Simulation summary

- Hf2ZrS4Te2 (space group C2/m), freestanding sheet, 1 layer: PBE+D3(BJ) cleaving energy 0.38 J m⁻²
- Mo2Te3S (space group Cm), sheet, 3 layers: rVV10 cleaving energy 0.47 J m⁻²